Computed values

The band of the Si-H stretch of SiH2 bonded to two Si (the lower in wavenumber of 2 such; one mode per cell) at the reacting site before the step H* + H* → H2(g) (with one atom from each of two neighbouring top atoms that aren't dimerised (SiH-H and GeH-H); each site atom also has an outer H) on H:Si(001)-2×1 (lateral cell size 2.4 nm²) was studied in DFT-PBEsol (remark: not checked against measurements; rough, from few k-points), where its infrared band strength per cell, summed over the two in-plane axes equals 110 km/mol.

Within TASK, oxygen vacancy (V_O) close to the interface between amorphous ZrO₂ and amorphous SiO₂ (3-coordinated site (all Zr) in amorphous ZrO₂, 2.7 Å away from interface 1) (remark: one site in one model; the glass itself may hold the carrier; includes a wider rearrangement of the stack; not converged with the cell's size; the same calculation in HSE06 missed its lab check) is found to have a thermodynamic transition level ε(+1/0) relative to the valence band maximum of amorphous ZrO₂ of 4.23 eV.

Within rev-vdW-DF2//r2SCAN+rVV10, the reaction [C2F3O2]* + Ru(tmm)(CO)3 → [C2F3O2]Ru(tmm)(CO)2* + CO (Ru(tmm)(CO)3 = tricarbonyl(trimethylenemethane)ruthenium) at a full inhibitor layer of CF3COOH (bound by CF3COOH → C2O2F3* + ½ H2; 6.3 per nm²), less one molecule per cell, on bare Ru(0001) (1.57 nm² cell) (remark: not checked against measurements; a higher saddle may lie on the way; an unconfirmed saddle) is found to have an ETS − E(separated reactants) of 2.58 eV and a reaction barrier from the adsorbed state of 2.83 eV.

the pre-reactive complex of the abstraction RhCl(PF₃)₂ + SiCl₃ → Rh(PF₃)₂ + SiCl₄ in the gas phase (calculated as a doublet) was studied in ωB97X-D3(BJ), where its entropy relative to the separated reactants at 298 K and 1 bar equals -174.3 J/(mol K), its Rh–Si bond length (additional bond between the reactants) equals 2.25 angstrom, its Rh-Si MBO (additional reactant–reactant bond) equals 1.06, its total Hirshfeld charge of the reactant 1 fragment equals 0.05 e and its total spin population on the atoms of the first reactant equals 0.96.

The reaction O(surface) + 2 HF(g) → 2 F(surface) + H2O(g) on (101)-oriented α-cristobalite SiO₂ whose surface, originally holding 4.9 F/nm², has lost 3.7 O/nm² and gained 2 F for every O lost (lateral cell area of 1.63 nm²) was studied in r2SCAN+rVV10 (remark: not checked against measurements), where its integral reaction energy at this coverage, averaged from zero coverage equals -0.85 eV and its average ΔE of reaction over the coverage range from 2.5 per nm² to the present coverage equals -0.74 eV.

Within DFT-r2SCAN, a Ga atom (bonded to 5 O; 2.52 Å from the defect) at interstitial H (charge +1; as a hydroxyl; nearest metals Ga at 2.5 Å, Ga at 2.5 Å, Zn at 2.5 Å, Zn at 2.5 Å and Ga at 2.6 Å) in amorphous gallium zinc oxide with an atomic Ga:Zn ratio of 5:1 (remark: not checked against measurements; a learned potential made the glass; includes a lasting rearrangement of the glass; without the cell's charged background, about 0.2 eV higher per unit of positive charge; with the core hole its sign may differ) is found to have a Ga 1s binding energy shift in the initial-state approximation, relative to the Ga mean in the pristine film of 0.47 eV and a ΔEB(Ga 1s, initial state) with respect to the same site in the defect-free cell of -0.08 eV.

the elementary step CH₂CCHCCH* → CHCCHCCH* + H* at the Al/Co-terminated (110) surface of CoAl was studied in optB88-vdW//rev-vdW-DF2 (remark: not checked against measurements), where its ΔE of reaction with adsorbates at infinite separation equals -0.30 eV.

4-layer MoS₂ with AbA BcB AbA BcB stacking (stacking listed bottom to top, anions in uppercase, symmetric dual-gate doping, electronic temperature 300 K, fixed atomic positions) was studied in r2SCAN+rVV10 (remark: not checked against measurements), where its fraction of holes in layer 3 from the bottom at p = 1×10¹³ cm⁻² equals 0.35, its fraction of holes in layer 4 from the bottom at p = 1×10¹³ cm⁻² equals 0.12, its fraction of holes in layer 1 from the bottom at p = 0.3×10¹³ cm⁻² equals 0.11, its fraction of holes in layer 2 from the bottom at p = 0.3×10¹³ cm⁻² equals 0.42, its fraction of holes in layer 3 from the bottom at p = 0.3×10¹³ cm⁻² equals 0.36 and its fraction of holes in layer 4 from the bottom at p = 0.3×10¹³ cm⁻² equals 0.10.

wurtzite ZnO with Mg on 50% of the cation sites ((0001) film at -2% biaxial strain, one quasi-random Zn24Mg24O48 cell, uniform polarization reversal through the layered hexagonal structure) was studied in r2SCAN+rVV10 (remark: not checked against measurements), where its switching barrier Eb equals 303.1 meV per formula unit and its ΔE between final and initial polarization states, E_final − E_initial, with dopants kept on their original sites equals 0.0 meV per formula unit.

An O atom (bonded to 3 In; 3.03 Å from the defect) at an O vacancy holding two H (charge +2; as one H on metal and a hydroxyl; the missing O was bonded to 4 In; nearest metals In at 2.1 Å, In at 2.2 Å, In at 2.3 Å, In at 2.7 Å and In at 3.6 Å) in amorphous In-Ga-Zn-O (In:Ga:Zn = 4:1:1) was studied in HSE06 on r2SCAN geometries (remark: such values missed their lab check; a learned potential made the glass; includes a lasting rearrangement of the glass), where its ¹⁷O quadrupolar coupling constant C_Q equals 5.20 MHz.

Within HSE06 ΔSCF on r2SCAN+rVV10 geometries, a C atom (in C6H18N3Sn; bonded to 3 H and N; one of 6 alike) of the adsorbed product of the step O-H* + Sn(NMe2)4 → O-Sn(NMe2)3* + HNMe2 on (0001)-oriented wurtzite-phase ZnO, surface-hydroxylated to 5.6 bridging OH groups/nm² (θ = 0.92 nm⁻²) (remark: not checked against measurements; the slab has an unscreened polarization field; the product may have lower forms) is found to have a C 1s BE shift vs. C bonded to 3 H and N in Sn(NMe2)4(g) of -2.00 eV.

The band of the Si-Ge stretch of GeH3 bonded to Si (mixed with the motion of the slab's own bonds; one mode per cell) at the reacting site after the step GeH4(g) → GeH3* + H* (at the two atoms of one dimer (bare Si and bare Si)) on clean Si0.75Ge0.25(001)-2×1 (lateral cell size 2.4 nm²) was studied in rev-vdW-DF2 (remark: not checked against measurements; the product may have lower forms), where its IIR per cell (E ⊥ surface) equals 0.0 km/mol.

Within r2SCAN ΔSCF, a pair made of substitutional phosphorus on the germanium site and an oxygen interstitial in zinc-blende Si₀.₅Ge₀.₅ (an ordered alloy, charge +1, atom: P with 4 Si at 2.29 to 2.37 Å and 1 O at 2.80 Å, part of the defect) (remark: such values missed their lab check, which had only other elements; one k-point can split like atoms by about 0.3 eV) is found to have a P 2p BE shift referenced to the phosphorus-on-germanium defect with charge +1 of -0.22 eV, an initial-state contribution to the P 2p core-level shift relative to substitutional P on the Ge site in charge state +1 of -0.26 eV and a final-state relaxation contribution to the P 2p BE shift (reference: P on the Ge sublattice at charge +1) of 0.04 eV.

the gas-phase dissociative electron attachment e⁻ + SnMe(NMe2) → SnMe + NMe2⁻ was studied in ωB97M-V//ωB97X-D3(BJ) (remark: not checked against measurements), where its 0 K thermochemical limit for the reaction equals 2.20 eV.

The reaction Si-N + CH3OH → Si-OCH3 + H-N of one molecule with one Si-N bond in hydrogenated amorphous silicon carbonitride (a-SiCN:H, 39 at.% H, Si₃₆N₂₂C₂₈H₅₄ cell) (attack at the Si of one SiN4 unit, on a typical 1.76 Å bond whose leaving N is linked to 1 H and 2 Si at 112° and 113° to it) was studied in PBE0-D3(BJ) on r2SCAN+rVV10 geometries (remark: barely checked against measurements; the glass is a bond-switching model; probably about 0.2 eV too low, to judge by coupled cluster on molecules; the highest of 2 saddles), where its ETS (vs. free gas + empty glass) equals 2.31 eV and its activation energy Ea from the lowest-energy pre-reaction state at the bond equals 2.95 eV.

A pair made of substitutional gallium on the hafnium site and a hydrogen interstitial in ordered Hf₀.₅Zr₀.₅O₂ in Pc (polar orthorhombic phase, Hf and Zr in alternate (001) planes, charge -2, atom: O with 1 Ga at 1.97 Å, 2 Zr at 2.16 to 2.58 Å and 1 Hf at 2.28 Å, 2.0 Å from the defect) was studied in HSE06 ΔSCF on r2SCAN geometries (remark: such values missed their lab check), where its O 1s BE shift referenced to the same crystallographic site in the pristine host equals -0.49 eV and its O 1s core-level shift with respect to the site-averaged pristine bulk value equals -0.73 eV.

Within r2SCAN+rVV10, a free-standing (001)-cut slab of Pbca TiO₂ (brookite) containing 6 layers of metal atoms (indexed with a = 9.2 Å, b = 5.4 Å, c = 5.1 Å, coverage of 2 HCl per 50 Å² on each surface) (remark: the same calculation in HSE06 missed its lab check; sensitive to the arrangement of H; the k-mesh can miss a band edge) is found to have a depth of the bulk valence band maximum below the average of the two surface vacuum levels of 8.16 eV.

The reaction Mo(PhEt)2 → C16H19Mo* + H* (by C-H scission; Mo(PhEt)2 = bis(ethylbenzene)molybdenum) at a full inhibitor layer of trimethoxy(propyl)silane (bound by Si(nPr)(OMe)3 → SiC5H13O2* + CH2O* + ½ H2; 2.0 per nm²), less one molecule per cell, on pristine Mo(110) (10 Pa gas pressure, 1.54 nm² cell) was studied in transition-state theory on r2SCAN+rVV10 (remark: not checked against measurements; from a constrained structure, not a true saddle; with estimated vibrations), where its log10 of the net turnover frequency in s⁻¹ at 150 °C, neglecting competing reactions equals 4.2, its log10 of the net turnover frequency in s⁻¹ at 250 °C, neglecting competing reactions equals 4.1 and its log10 of the net turnover frequency in s⁻¹ at 350 °C, neglecting competing reactions equals 4.1.

the formation of MoO₂(NH)Cl* and HCl* from MoO₂(HCl)(NH)Cl* on the Mo/N-terminated (001) facet of β-phase Mo₂N was studied in r2SCAN+rVV10//rev-vdW-DF2 (remark: this method puts whole depositions too far uphill; the program warned about an electronic state), where its ΔE of reaction with adsorbates at infinite separation equals -0.06 eV.

Interstitial Si in C in Fd-3m (charge -1, 1 unpaired electron, no free-carrier scattering) was studied in HSE06 (partly with r2SCAN force constants) + T-matrix and Boltzmann transport (remark: the same calculation in r2SCAN missed its lab check on dopants that give free carriers; leaves out scattering by the defect's spin or reorientation; from a small supercell, whose images affect the defect strongly), where its κ_lat(300 K) at a defect concentration of 1×10¹⁷ cm⁻³ equals 2590 W m⁻¹ K⁻¹, its lattice thermal conductivity (LTC) with 1 × 10^18 defects/cm^3 at T = 300 K equals 2380 W m⁻¹ K⁻¹, its lattice thermal conductivity at 300 K for a defect concentration of 1 × 10¹⁹ cm⁻³ equals 1570 W m⁻¹ K⁻¹ and its lattice thermal conductivity at 300 K for a defect concentration of 1 × 10²⁰ cm⁻³ equals 602 W m⁻¹ K⁻¹.

Within rev-vdW-DF2 on r2SCAN+rVV10 geometries, the reaction Si-C + H2O → Si-OH + H-C of one molecule with one Si-C bond in amorphous silicon oxycarbide with 9% C and no H (modelled as Si42C10O64) (lowest found in a search over such bonds) (remark: the same calculation in r2SCAN+rVV10 missed its lab check on reaction energies; the glass is a bond-switching model) is found to have a reaction energy relative to the gas-phase molecule and the pristine glass (negative = exothermic) of -1.70 eV.

the dissociation of gaseous Si(CF₃)F⁺ into isomerized Si(CF₃)⁺ and atomic F was studied in ωB97M-V//ωB97X-D3(BJ) (remark: not checked against measurements), where its energy of dissociation at 0 K equals 3.00 eV.

a single gas-phase pair of neutral Ne and Sc atoms (zero of energy at infinitely separated atoms, lowest electronic state obtained) was studied in scalar-relativistic PBE0 (remark: not checked against measurements), where its interatomic potential at 0.9 Å equals 69.58 eV, its interatomic potential at 1 Å equals 47.33 eV, its interatomic potential at 1.1 Å equals 31.95 eV, its interatomic potential at 1.2 Å equals 21.12 eV, its interatomic potential at 1.3 Å equals 13.71 eV and its interatomic potential at 1.4 Å equals 8.797 eV.

Within r2SCAN+rVV10//rev-vdW-DF2, the bond scission of adsorbed SiBr₂CH₃ that gives CH₃* and SiBr₂* on Si-terminated MoSi₂(112) with the tetragonal crystal structure (remark: not checked against measurements) is found to have a ΔE of reaction with adsorbates at infinite separation of -0.22 eV.